Calculated properties

| crystal | space group | functional | density of states within about 0.4 eV of the Fermi level [states/eV per atom] |
|---|---|---|---|
| Ni2NbSi2 | Fmmm, No. 69 | PBEsol+SOC | 0.568 |